Computed values

## β-Si3N4 in P63/m, Si on N's site next to a vacancy of N, charge 0, on the N site with 3 Si at 1.73 Å and the N site with 3 Si at 1.73 to 1.74 Å
DFT (r2SCAN) results
remark: such values missed their lab check; the frozen core may make Si's shifts 10 to 20% too large
Si 2p initial-state CLS (binding-energy scale, perfect-crystal reference) of one atom at a distance of 1.0 Å from the defect centre: -3.15 eV
Si 2p initial-state CLS (binding-energy scale, perfect-crystal reference) of one atom at a distance of 1.5 Å from the defect centre: -0.80 eV
Si 2p initial-state CLS (binding-energy scale, perfect-crystal reference) of one atom at a distance of 2.0 Å from the defect centre: 0.05 eV
Si 2p initial-state CLS (binding-energy scale, perfect-crystal reference) of one atom at a distance of 2.8 Å from the defect centre: -0.25 eV
Si 2p core-electron binding energy shift ΔCEBE referenced to defect-free bulk (initial-state model, mean of 2 atoms at a distance of 3.0 Å from the defect centre): -0.57 eV

## amorphous oxide with a metal composition of In:Ga:Zn = 1:3:2, O atom (neighbours Ga at 1.85 Å (which has 4 O), Ga at 1.99 Å (4 O), Zn at 1.99 Å (4 O), In at 2.37 Å (5 O); 2.45 Å from the defect) at an O vacancy (charge 0; the missing O was bonded to 2 In and 1 Ga; nearest metals In at 1.6 Å, Ga at 1.9 Å, In at 2.0 Å, Ga at 3.2 Å and Ga at 3.2 Å), 1 eV broadening, energy scale calibrated to ZnO's measured peak
r2SCAN with half a core hole results
remark: such values missed their lab check; a learned potential made the glass
leading-edge position of the O K-edge XAS at σ<sub>abs</sub> = 0.25 Mb: 531.48 eV
absorption-weighted mean photon energy ⟨E⟩ at the O K edge from 528 to 548 eV: 538.74 eV
X-ray absorption peak energy E<sub>p</sub> (O K edge, 1st of 2 peaks): 536.5 eV
E<sub>peak</sub> (O K-edge XAS, 2nd of 2 peaks): 545.2 eV

## thermal-mode ALD of Al<sub>3</sub>Ta, step 1 TaCl<sub>5</sub>, step 2 Al(CH<sub>3</sub>)<sub>3</sub>, on the Al-terminated Al<sub>3</sub>Ta(110) growth surface, doses: 10 Pa for 2 s then 100 Pa for 10 s, with 5 s purges
a mean-field microkinetic model on rev-vdW-DF2 (worse than guessing on published processes) results
remark: this model missed its lab check; saturation is unsure, as dense layers rebuild the surface; no growth of Al3Ta, with solid TaC favoured; that may be false, as this functional puts deposition too far uphill; not yet steady; a gap in growth may be false, as a full layer can jam in the model
net growth per cycle of aluminum at a deposition temperature of 200 °C: 0.00 atoms/nm²
net growth per cycle of tantalum at a deposition temperature of 200 °C: 0.00 atoms/nm²

## SiCl<sub>4</sub> adsorption complex on hydroxylated α-Al<sub>2</sub>O<sub>3</sub>(0001) (5.1 terminal OH/nm², 5.1 bridging OH/nm²), coverage 0.73 per nm², intact
r2SCAN+rVV10 results
remark: at best metastable, as a reacted form is lower in r2SCAN+rVV10
deformation energy of the surface: 0.61 eV
energy cost of distorting the adsorbate from its free geometry to its adsorbed geometry: 1.29 eV
interaction energy of the deformed adsorbate and surface: -2.31 eV
E<sub>ads</sub>,nl (nonlocal dispersion part of the adsorption energy): -0.43 eV
ΔZPVE upon adsorption: 0.02 eV
highest harmonic vibrational frequency of the adsorbate: 571 cm-1

## amorphous HfO2 with 6.7 OH per nm², bis(ethylcyclopentadienyl)ruthenium adsorbed on a full inhibitor layer of 3-hexyne (bound by hexyne + H* → C6H11*; 2.5 per nm²), less one molecule per cell,, 1.19 nm² cell, gas at 10 Pa
transition-state theory on r2SCAN+rVV10 results
remark: not checked against measurements; crowded by its periodic images; one patch of a glass that a learned potential made; with estimated vibrations
log10 of the fractional coverage of physisorbed or chemisorbed intact molecules in equilibrium with the gas at 250 °C, not counting reactions: -5.7

## H-covered Si(001)-2×1, reaction PH3(g) + H* → PH2* + H2(g) (exchange with a surface group; the two bonds swap partners) at a surface Ge atom next to Ge, 2.36 nm² cell
transition-state theory on ωB97M-V//r2SCAN+rVV10 results
remark: not checked against measurements
base-10 logarithm of the per-site rate (s⁻¹, per free site) of barrier crossing from the gas at 1 Torr and 400 °C: -14.3
base-10 logarithm of the per-site rate (s⁻¹, per free site) of barrier crossing from the gas at 1 Torr and 600 °C: -10.2
base-10 logarithm of the per-site rate (s⁻¹, per free site) of barrier crossing from the gas at 1 Torr and 800 °C: -7.7
base-10 logarithm of the per-site rate (s⁻¹, per free site) of barrier crossing from the gas at 1 Torr and 1000 °C: -5.8
log10 k<sub>ads</sub>→TS (k in s⁻¹) at 400 °C: -6.7
log10 k<sub>ads</sub>→TS (k in s⁻¹) at 600 °C: -2.4

## Al on Hf's site in a stack of amorphous HfO2 between Ti3AlC(001) electrodes, 9.1 Å from the electrode's outer plane at interface 2, in the amorphous HfO2, at a site bonded to 7 O, 7.2×10¹³ per cm²
LAK results
remark: one site in one model; far spins add noise; not checked against measurements
formation energy at the electrode's Fermi level, against fcc Al and hcp Hf: 0.49 eV

## gas-phase reaction GeMe3(NHEt) → GeMe3 + NHEt
a collision-limit estimate on r2SCAN-D4//PBE0-D3(BJ) results
remark: not checked against measurements
upper limit of log10 k∞ (k∞ in s⁻¹) at 200 °C: -15.6
upper limit of log10 k∞ (k∞ in s⁻¹) at 300 °C: -9.5
upper limit of log10 k∞ (k∞ in s⁻¹) at 400 °C: -5.2

## diamond cubic Si in Fd-3m, N on Si's site next to Sn on Si's site, charge 0, spin 1/2, about C3v symmetry, nucleus: Si with 4 Si at 2.35 to 2.37 Å, 7.63 Å from the atom with the most spin, mean of 3 alike
r2SCAN on HSE06 geometries results
remark: rough, as it's sensitive to the k-mesh; the isotropic part lacks core polarization
²⁹Si isotropic hf coupling (A<sub>xx</sub> + A<sub>yy</sub> + A<sub>zz</sub>)/3: -10.7 MHz
anisotropic HF interaction constant b for ²⁹Si (defined by A∥ = a + 2b): -0.50 MHz

## O on N's site in a stack of monoclinic HfO2(001) between TaN(001) electrodes, 4.3 Å inside the electrode from interface 1, at a site bonded to 6 Ta, 7.5×10¹³ per cm²
DFT (PBEsol) results
remark: one site in one model; includes a wider rearrangement of the stack; not checked against measurements
formation energy at the Fermi energy of the electrode, using O<sub>2</sub> and N<sub>2</sub> molecules as chemical potential references: -1.03 eV

## SiH<sub>3</sub>Cl on the Si/Ti-terminated (0001) surface of Ti<sub>5</sub>Si<sub>3</sub>
rev-vdW-DF2 results
remark: the program warned about an electronic state
ΔZPVE on adsorption: 0 eV
net atoms-in-molecules (AIM) charge of the adsorbate: -1.05 e
adsorption-induced work function change at a coverage of one adsorbate per 1.44 nm²: 0.21 eV
highest harmonic wavenumber of the adsorbate: 2146 cm-1

## amorphous oxide with a metal composition of In:Ga:Zn = 1:3:6, Zn atom (neighbours O at 1.95, 1.99, 2.09, 2.13 and 2.43 Å; nearest metal Zn at 2.95 Å; 2.4 Å from the defect) at interstitial H (charge 0; as H on metal; nearest metals Zn at 1.8 Å, Zn at 2.4 Å, Ga at 2.7 Å, Ga at 2.8 Å and In at 3.3 Å)
LAK on r2SCAN geometries results
remark: a learned potential made the glass; the structure isn't a minimum in HSE06; this form is never the stable one in HSE06
s-channel spin population in the atom's projector augmented-wave sphere: -0.003 electrons
p contribution to the atom's net spin in its projector augmented-wave (PAW) sphere: -0.002 electrons
d spin density integrated over the atom's PAW sphere: 0.004 electrons